DFT results

[PET-OMAD-S (machine-learned potential)] Al3As2GaP2 [#2]: volume = 22.1 Å³ per atom